DFT results

Crystal & Symmetry & Case & Functional & Remark & Result \\
\hline
magnesium- and zirconium-codoped wurtzite GaN, with 8.33% and 8.33% of cation sites occupied, respectively & - & (0001) film, 0% biaxial strain, one Ga$_{40}$Mg$_4$Zr$_4$N$_{48}$ SQS & DFT (r2SCAN) & not checked against measurements & unit-cell parameter a 3.239 Å; lattice constant c 5.204 Å \\
Al$_{0.75}$Sc$_{0.25}$N (wurtzite), Gd content 2.08% of cation sites & - & zero external stress, random alloy modelled by one Al$_{35}$Sc$_{12}$GdN$_{48}$ SQS & DFT (LDA) & not checked against measurements & unit-cell parameter a 3.215 Å; lattice constant c 4.963 Å \\
SrTiO$_3$ perovskite & - & (001) layer strained to match the SrVO$_3$ lattice in plane, I4cm symmetry, referred to pseudocubic axes a ≤ b & r2SCAN+rVV10 & not checked against measurements & cell parameter a 3.818 Å; b 3.818 Å; lattice parameter c 3.986 Å; V/f.u. 58.11 Å^3; mean octahedron–anion–octahedron bond angle 169.9 deg \\
layered hexagonal (held flat) AlN with Y on 50% of the cation sites & - & stress-free, one quasi-random Al24Y24N48 cell & DFT (LDA) & not checked against measurements & unit-cell parameter a 3.613 Å; lattice constant c 4.613 Å \\
vacancy-compensated Ge-doped rocksalt GaN (Ge on 6.25% and vacancies on 2.08% of all cation sites) & - & zero external stress, random alloy modelled by one Ga$_{44}$Ge$_3$N$_{48}$ SQS & DFT (r2SCAN) & not checked against measurements & unit-cell parameter a 4.216 Å \\
zinc blende AlN co-doped with 4.17% Ca and 4.17% Ti on the cation sites & - & zero external stress, random alloy modelled by one Al$_{44}$Ca$_2$Ti$_2$N$_{48}$ SQS & DFT (LDA) & not checked against measurements & unit-cell parameter a 4.384 Å \\
Al$_{0.67}$Sc$_{0.33}$N (wurtzite), Y content 2.08% of cation sites & - & zero external stress, random alloy modelled by one Al$_{31}$Sc$_{16}$YN$_{48}$ SQS & r2SCAN+rVV10 & not checked against measurements & unit-cell parameter a 3.277 Å; lattice constant c 5.001 Å \\
Pca2₁ Hf$_{0.5}$Zr$_{0.5}$O$_2$ with 6.25% Sc on cation sites, compensated by vacancies on 1.56% of O sites & - & (001) film, -3% biaxial strain, one Hf$_{15}$Zr$_{15}$Sc$_2$O$_{63}$ SQS & r2SCAN+rVV10 & not checked against measurements & unit-cell parameter a 5.084 Å; lattice parameter b 4.889 Å; lattice constant c 5.179 Å \\
Al$_4$Zr$_2$C$_5$ & R$\bar{3}$m & - & DFT (r2SCAN) & - & hexagonal lattice constant a 3.342 Å; c$_{hex}$ 41.017 Å \\
wurtzite GaN with Dy on 25% of the cation sites & - & stress-free, one quasi-random Ga36Dy12N48 cell & hybrid DFT (HSE06) & not checked against measurements & unit-cell parameter a 3.349 Å; lattice constant c 5.290 Å \\
polar orthorhombic (Pca21) Hf0.5Zr0.5O2 with Cd on 3.12% of the cation sites and compensating vacancies on 1.56% of the O sites & - & stress-free, one quasi-random Zr16Hf15CdO63 cell & DFT-PBEsol & not checked against measurements & unit-cell parameter a 5.243 Å; lattice parameter b 5.036 Å; lattice constant c 5.076 Å \\
BaZrO$_3$ perovskite & - & C2/c phase, (110) film, biaxial strain of 0%, a ≤ b in pseudocubic notation & r2SCAN+rVV10 & not checked against measurements; its symmetry isn't settled & cell parameter a 4.192 Å; b 4.196 Å; lattice parameter c 4.194 Å; V/f.u. 73.78 Å^3; mean octahedron–anion–octahedron bond angle 176.7 deg \\